Simulation summary

With PBEsol, we obtain for the (11-20) surface of PbSb2O6-type CaSb2O6 (P-31m) (5.3 Å film) a specific surface energy of 1.33 J/m².
Calculations on the (111) surface of vacancy-ordered double perovskite Cs2PbCl6 (Fm-3m) (12.5 Å film) with PBE yield a specific surface energy of 0.05 J/m².
Calculations on the (100) surface of BaCdAsF (P4/nmm) (6.6 Å film) with r²SCAN yield a specific surface energy of 0.72 J/m².
Calculations on the (110) surface plane of HfTi₃ (P4/mmm) (8.5 Å thick) with MACE-MPA-0 (machine-learned potential) yield a specific surface energy of 1.44 J/m².
With PBE, we obtain for the (010) surface plane of Rh₂SiGe (Pmc2₁) (6.4 Å thick) (remark: doubtful: it includes the strain energy of another functional's geometry) a specific surface energy of 2.16 J/m².
With PET-OMat-S (machine-learned potential), we obtain for the (100) surface plane of HfNiGe₂ (Pmn2₁) (5.8 Å thick) a specific surface energy of 1.18 J/m².
Calculations on the (100) surface of SrBr2 (Pnma) (17.3 Å film) with PBEsol (remark: doubtful: it includes the strain energy of another functional's geometry) yield a specific surface energy of 0.15 J/m².
Calculations on the (100) surface of gamma-TiCu (P4/nmm) (7.8 Å film) with PET-MAD-S 1.6 (machine-learned potential) yield a specific surface energy of 2.35 J/m².
With PBEsol+U, we obtain for the (110) surface plane of Cs₂Ni₃Se₄ (Fmmm) (10.8 Å thick) (remark: doubtful: it includes the strain energy of another functional's geometry) a specific surface energy of 0.77 J/m².
With PET-MAD-S 1.6 (machine-learned potential), we obtain for the (11-20) surface plane of HfZrTi₂N₄ (R-3m) (4.7 Å thick) a specific surface energy of 3.09 J/m².
With PBEsol+D3(BJ), we obtain for the (010) surface plane of In₃P₂Sb (Imm2) (19.3 Å thick) a specific surface energy of 0.95 J/m².
Calculations on the (11-20) surface plane of FePtNi (P3m1) (5.3 Å thick) with SevenNet-l3i5 (machine-learned potential) yield a specific surface energy of 1.44 J/m².
With PBE, we obtain for the (11-20) surface plane of CaFCl (P6₃/mmc) (7.9 Å thick) a specific surface energy of 0.43 J/m².
With PBE, we obtain for the (001) surface plane of MgTe (Fm-3m) (14.9 Å thick) a specific surface energy of 0.23 J/m².
Calculations on the (110) surface plane of MnFeB₈ (P2/m) (10.0 Å thick) with LDA (remark: doubtful: it includes the strain energy of another functional's geometry) yield a specific surface energy of 2.03 J/m².
With PET-MAD-S 1.6 (machine-learned potential), we obtain for the (001) surface plane of PbCl2-type CaF₂ (10.4 Å thick) a specific surface energy of 0.67 J/m². Experiment gives CaF2 (phase not stated) a surface energy of 0.45 J/m² (78 K).
With RPBE, we obtain for the (100) surface plane of monoclinic Ga₂O₃ (12.1 Å thick) (remark: doubtful: it includes the strain energy of another functional's geometry) a specific surface energy of 0.31 J/m².
Calculations on the (11-20) surface of Zn4SSe2Te (P3m1) (6.1 Å film) with PBE yield a specific surface energy of 0.23 J/m².
With r2SCAN+D3(BJ), we obtain for the (100) surface of GaAl2NAs2 (Imm2) (7.6 Å film) (remark: doubtful: it includes the strain energy of another functional's geometry) a specific surface energy of 0.84 J/m².
Calculations on the (11-20) surface plane of wurtzite InN (P6₃mc) (7.1 Å thick) with SevenNet-l3i5 (machine-learned potential) yield a specific surface energy of 1.21 J/m².
With vdW-DF-cx, we obtain for the (10-10) surface of Be2Cr (P63/mmc) (3.6 Å film) (remark: doubtful: it includes the strain energy of another functional's geometry) a specific surface energy of 3.93 J/m².
Calculations on the (110) surface of SnSeS (Imma) (10.6 Å film) with PBEsol yield a specific surface energy of 0.34 J/m².
Calculations on the (10-10) surface plane of TiMoN₂ (P-3m1) (4.9 Å thick) with rVV10 (remark: doubtful: it includes the strain energy of another functional's geometry) yield a specific surface energy of 2.12 J/m².
Calculations on the (11-20) surface plane of AgAl (R-3m) (7.3 Å thick) with optB88-vdW yield a specific surface energy of 0.84 J/m².
With SevenNet-l3i5+D3(BJ) (machine-learned potential), we obtain for the (11-20) surface of KSrCO3F (P-6m2) (13.1 Å film) a specific surface energy of 0.56 J/m².
With MEAM (force field), we obtain for the (110) surface plane of FePd₃ (Pmmm) (8.9 Å thick) a specific surface energy of 1.65 J/m².
Calculations on the (010) surface plane of PdNiSi₂ (Pmn2₁) (10.7 Å thick) with LDA yield a specific surface energy of 2.05 J/m².
With PBE, we obtain for the (11-20) surface plane of InAlPAs (R3m) (6.2 Å thick) a specific surface energy of 0.61 J/m².
Calculations on the (10-10) surface plane of NiZnSn₂ (P-3m1) (3.6 Å thick) with PBE (remark: doubtful: it includes the strain energy of another functional's geometry) yield a specific surface energy of 0.71 J/m².
Calculations on the (11-20) surface plane of wurtzite InAs (10.7 Å thick) with PBEsol yield a specific surface energy of 0.48 J/m². Experimentally, InAs (F-43m) has a surface energy of 0.43 J/m² (single crystal, (110) face, indentation).
With r²SCAN, we obtain for the (010) surface plane of MnCoSi (Pnma) (5.3 Å thick) (remark: doubtful: it includes the strain energy of another functional's geometry) a specific surface energy of 2.27 J/m².
With PBEsol, we obtain for the (11-20) surface plane of AuSbTe₂ (R3m) (6.2 Å thick) a specific surface energy of 0.42 J/m².